| formula | space group | theory | highest NQR line (Co) [MHz] | field gradient Vzz (Pt) [×10²¹ V/m²] | field gradient's asymmetry (Pt) |
|---|---|---|---|---|---|
| CrCoPt2 | I4/mmm | r2SCAN meta-GGA | 7.94 | 5.72 | 0.36 |